* the reaction Ru(Me-amd)2(CO)2* → Ru(Me-amd)(CO)2* + Me-amd* on Ru(10-15) precovered with 5.9 CH3 per nm², 1.69 nm² cell, Me-amd: N,N'-dimethylacetamidinate: rev-vdW-DF2 (remark: this method missed its lab check on clean surfaces' barriers; the layer rearranges into a higher form than its reference, and a lower one may exist; the search may have missed a lower arrangement of the layer) activation barrier from the adsorbed reactant 0.12 eV, energy of the transition state relative to the gas-phase reactant -1.90 eV, energy of the transition state less that on the clean surface, both relative to the gas 3.63 eV
* amorphous Ga-Zn oxide (Ga:Zn = 1:2), O atom (bonded to 2 Ga and 1 Zn; 3.74 Å from the defect) at interstitial H (charge -1; as a hydroxyl; nearest metals Zn at 2.5 Å, Ga at 2.5 Å, Zn at 2.6 Å, Ga at 2.7 Å and Zn at 2.8 Å): r²SCAN (remark: such values missed their lab check; a learned potential made the glass; it may ionize in a larger cell; metals trap two of the electrons, and in HSE06 such forms are almost never as stable as charge +1) quadrupole coupling C_Q of ¹⁷O 5.74 MHz, field-gradient asymmetry η 0.68
* zinc oxide, interstitial sulfur diffusion, path: the lowest for long-range travel, charge 0: HSE06 (remark: a rival form or path lies close; not checked against measurements) lowest principal value of the saddle's elastic dipole less the ground state's orientation average (positive if it expands the crystal) -3.5 eV, middle principal value of the saddle's elastic dipole less the ground state's orientation average (positive if it expands the crystal) -2.7 eV, highest principal value of the saddle's elastic dipole less the ground state's orientation average (positive if it expands the crystal) 5.6 eV
* (0001) face of hexagonal-phase La2O3 after hydroxylation, with OH at an areal density of 10.0 nm⁻², surface O atom (bonded to 5 La; 3.4 Å below the adsorbate-free surface's top heavy atom) beside the adsorbed product of the step O-H* + O-AlMe2* → (O)2AlMe* + CH4 (earlier: AlMe3 monomer binds at O-H and loses Me as CH4), coverage 0.83 per nm²: r2SCAN ΔSCF on r2SCAN+rVV10 geometries (remark: its lab check passed, but had no case like this; one of several forms of this termination; the surface is metastable, as it has a lower form; the substrate's O line converged slowly; the product may have lower forms; a little less sure, as it converged slowly) core-level O 1s binding-energy shift (relative to the substrate's own line) -0.45 eV, final-state (screening) part of the O 1s shift (relative to the substrate's own line) -0.16 eV
* α-cristobalite SiO2(101) slab bearing 4.9 single silanols (≡Si-OH) per square nanometer of surface, gain peak (mostly the antisymmetric C-H stretch of CH3 bonded to N; the higher in wavenumber of 2 such) in the infrared difference spectrum (after less before, reacting groups only, field normal to the surface, 20 cm-1 line width) of the step B-O-H* + Hf(NMe2)4 → B-O-Hf(NMe2)3* + HNMe2 (earlier: BCl3 binds at O-H and loses Cl as HCl, then H2O replaces the grafted group's Cl with OH, releasing HCl (twice)), 1.6 nm² cell: r2SCAN+rVV10 (remark: such values missed their lab check in r2SCAN+rVV10; the product may have lower forms) harmonic wavenumber 3048 cm-1
* conversion of adsorbed Pt(CH2CHCH2)2 and adsorbed oxygen into adsorbed Pt(CH2CHCH2)(CH2CHCH) and adsorbed OH on Pt(111): rev-vdW-DF2 (remark: this method missed its lab check) activation barrier from the separately adsorbed reactants 1.30 eV
* tungsten disulfide, S PKA, 2H polytype, bonded to 3 W, 150-atom cell at 0 K, at r2SCAN+rVV10's lattice, kicked along [0.7 0.3 -1 0.48], 31° from pointing at a bonded neighbour, on a line that passes 0.8 Å from the S atom 4.4 Å ahead, one trajectory after a recoil of 56.3 eV: PBEsol on r2SCAN geometries (remark: not checked against measurements) potential energy over the perfect crystal's (at the trajectory's highest frame) 38.24 eV
* cation-codoped polar orthorhombic ZrO2 containing Ge (6.25% of cation sites) and Sn (6.25% of cation sites), stress-free, one quasi-random Zr28Ge2Sn2O64 cell: r2SCAN+rVV10 (remark: not checked against measurements) mean optical permittivity 4.94
* AlI3 adsorbed on Al/Co-terminated CoAl(110) precovered with 6.6 Cl per nm², 0.91 nm² cell: RPBE//rev-vdW-DF2 (remark: the same calculation in rev-vdW-DF2 missed its lab check on clean surfaces; the layer rearranges into a higher form than its reference, and a lower one may exist) adsorption energy (negative if bound) 0.30 eV
* the reaction Ti(CH3CH(CH3)O)4* → TiO(CH3CH(CH3)O)3* + CH3CHCH3* on N/Ti-terminated TiN(100): harmonic transition-state theory on RPBE//rev-vdW-DF2 log10 of the forward rate constant in s⁻¹ (200 °C) 2.9, log10 of the forward rate constant in s⁻¹ (300 °C) 4.8, log10 of the forward rate constant in s⁻¹ (400 °C) 6.2, log10 of the backward rate constant in s⁻¹ (300 °C, per site at unit coverages) -2.6, log10 of the reaction probability per collision from the gas (300 °C) -15.8
* gaseous YCl2(NEt2), name: dichloro(diethylamido)yttrium: binary-encounter-Bethe (BEB) theory on Hartree-Fock orbitals with an ωB97M-V threshold (remark: not checked against measurements) total electron-impact ionization cross section at 70 eV 22.6 Å², total electron-impact ionization cross section at 100 eV 22.0 Å², total electron-impact ionization cross section at 200 eV 17.4 Å², total electron-impact ionization cross section at 500 eV 10.1 Å², total electron-impact ionization cross section at 1000 eV 6.12 Å²
* gaseous Ti(OH)2I2: ωB97X-D3(BJ) dipole moment 0.66 D
* β-gallium(III) oxide, pair made of a gallium interstitial and a magnesium dopant on a gallium site (Ga_i–Mg_Ga), charge +1, spin 1/2, on the Ga site with 6 O at a mean 2.00 Å, about C1 symmetry, nucleus: O with 4 Ga at 1.90 to 2.11 Å, 1.91 Å from the atom with the most spin: r2SCAN on HSE06 geometries (remark: this charge is never the stable one; in a test radical the isotropic part was over 25% off the all-electron value) isotropic ¹⁷O hyperfine coupling a -79.2 MHz, axial ¹⁷O hyperfine coupling b (A∥ = a + 2b) -9.34 MHz
* freestanding (001)-oriented monoclinic ZrO2 (P21/c) thin film with a thickness of 6 cation layers, 2×1 cell, bare, doped with 2 Nd for Zr and 1 O vacancy per 54 Å² cell, dopants in the second cation layer: r2SCAN+rVV10 (remark: not checked against measurements; includes a lasting rearrangement of the host; the k-mesh can miss a band edge; 4f levels left out) ionisation energy (face near the dopants) 7.61 eV, ionisation energy (far face) 8.12 eV, electron affinity (face near the dopants) 3.42 eV, electron affinity (far face) 3.94 eV, theoretical band gap (counting any surface states) 4.18 eV
* first intermediate in the aqueous cleavage of the Si-Si bond of SiH(SiH3)2-SiH3 (a cluster model of silicon) by OH⁻, 2 further explicit waters, etchant at 1 mol/L, associative path; at this point: adduct: B3LYP-D4/C-PCM Si-Si distance (bond to the leaving group) 2.341 Å, Si-O distance (new bond) 1.847 Å, angle between the new bond and the bond to the leaving group 98 degrees
* amorphous In-Ga-Zn oxide (In:Ga:Zn = 10:1:1), O atom (bonded to 3 In and 1 Zn; 3.21 Å from the defect) at interstitial H (charge -1; as a hydroxyl; nearest metals In at 2.3 Å, Zn at 2.4 Å, In at 2.5 Å, In at 2.7 Å and In at 2.9 Å): HSE06 on r2SCAN geometries (remark: such values missed their lab check; a learned potential made the glass; it may ionize in a larger cell; metals trap two of the electrons, and in HSE06 such forms are almost never as stable as charge +1; includes a lasting rearrangement of the glass; the sign means little, as η is near 1) quadrupole coupling C_Q of ¹⁷O 3.13 MHz
* 4H-silicon carbide, pair made of a beryllium dopant on a silicon site and a boron dopant on a silicon site (Be_Si–B_Si), in its lowest form at each charge: DD-r2SCAN (remark: not checked against measurements) lowest principal value of the elastic dipole (positive if it expands the crystal) (charge -1, Fermi level at the valence band top) -13.3 eV, middle principal value of the elastic dipole (positive if it expands the crystal) (charge -1, Fermi level at the valence band top) -7.9 eV, highest principal value of the elastic dipole (positive if it expands the crystal) (charge -1, Fermi level at the valence band top) -2.9 eV
* perovskite-phase KTaO3 with Nb occupying 1 of the Ta sites in 8 formula units, stress-free, space group R3m, pseudocubic axes a ≤ b ≤ c: r2SCAN+rVV10 (remark: this method missed its lab check; functionals disagree on whether it's polar; the soft mode is very sensitive to the pseudopotentials; the cell is polar, so this may be a frozen ferroelectric's response) soft-mode frequency along a 82 cm-1, soft-mode frequency along b 82 cm-1, soft-mode frequency along c 82 cm-1, soft-mode share of the ionic permittivity along a 0.60, soft-mode share of the ionic permittivity along b 0.60, soft-mode share of the ionic permittivity along c 0.60
* substrate-free Hf0.5Zr0.5O2 film with a thickness of 5 cation layers, cut parallel to the (111) plane of the polar Pca21 crystal, polar axis c, Hf and Zr in alternate planes, with 4 × (O replaced by 2 F) on each face per 45 Å² cell: r2SCAN on r2SCAN+rVV10 geometries (remark: not checked against measurements) vacuum level at the polarization's positive face minus that at its negative face -0.50 eV
* one Ar atom on free-standing monolayer 1H-WSe2 with two Se vacancies, one in each face and as close as they can be, at the transition state for passing through: RPBE-D3(0) on r2SCAN+rVV10 geometries (remark: bonds of the sheet break open; new bonds form within the sheet) size of the largest atomic moment that opposes the main one (in its PAW sphere) 0.23 μB, size of the largest atomic moment (in its PAW sphere) 0.23 μB
* dinickel silicide (Pnma, orthorhombic), interstitial argon diffusion, at rest Ar takes a site of Si and pushes that atom out, in the fastest direction, along [010]: r2SCAN + harmonic transition-state theory (remark: not checked against measurements; the whole cell distorts with the interstitial, so it may depend much on the cell's size; the small cell strains the interstitial, raising its energy; the small cell strains the saddle, raising its energy; one hop wasn't confirmed by a DFT saddle, so a barrier may be higher; a lower path may have been missed; most of the impurity would be trapped at vacancies, so a measured diffusivity would be lower; reaching this path from the most stable site may cost more) log10 of the diffusivity in m²/s (100 °C) -18.8, log10 of the diffusivity in m²/s (400 °C) -13.6, log10 of the diffusivity in m²/s (800 °C) -11.2, activation energy of diffusion (Arrhenius slope at 400 °C) 0.85 eV, log10 of the diffusion prefactor D0 in m²/s (400 °C) -7.3
* amorphous InGaZnO4 slab bearing 6.9 OH per square nanometer of surface, gain peak (mostly the antisymmetric deformation of CH3 bonded to C) in the infrared difference spectrum (after less before, reacting groups only, field normal to the surface, 20 cm-1 line width) of the step O-H* + Si(OEt)4 → O-Si(OEt)3* + EtOH, 1.2 nm² cell: r2SCAN+rVV10 (remark: such values missed their lab check in r2SCAN+rVV10; one small patch, and a learned potential made the glass; the product may have lower forms) harmonic wavenumber 1471 cm-1
* the reaction Rh(hfac)(CO)2* → Rh(hfac)(CO)* + CO* on Rh(111) precovered with 7.6 O per nm², 1.57 nm² cell, hfac: hexafluoroacetylacetonate: optB88-vdW//rev-vdW-DF2 (remark: the same calculation in rev-vdW-DF2 missed its lab check on clean surfaces' barriers; the layer has a lower arrangement that the search missed; the layer rearranges into a higher form than its reference, and a lower one may exist; the search may have missed a lower arrangement of the layer) energy of the transition state relative to the gas-phase reactant -1.52 eV, energy of the transition state less that on the clean surface, both relative to the gas 1.52 eV
* hexagonal boron nitride, pair made of a silicon dopant on a boron site and a boron-on-nitrogen antisite (Si_B–B_N), at the measured lattice, charge 0, spin 1/2, about Cs symmetry, nucleus: B with 2 B at 1.61 Å and 1 Si at 1.76 Å, part of the defect and with the most spin: PBEsol on HSE06 geometries isotropic ¹¹B hyperfine coupling a 237 MHz, axial ¹¹B hyperfine coupling b (A∥ = a + 2b) 20.9 MHz, quadrupole coupling eQVzz/h of ¹¹B 3.33 MHz, net spin on the atom (in its Voronoi cell) 0.441 electrons